Task: estimate the DFT-r2SCAN result for Rb2Na2ZrS3Se (No. 1).
Answer: mean atomic volume 35.7 Å³ per atom

Q: What does PET-MAD-S 1.6 (machine-learned potential) give for W2CuPd3 (No. 25) (same cell size and shape as W2PtPd3) (remark: without LO-TO splitting)?
A: The maximum zone-center phonon frequency (no LO-TO splitting) is 206 cm-1.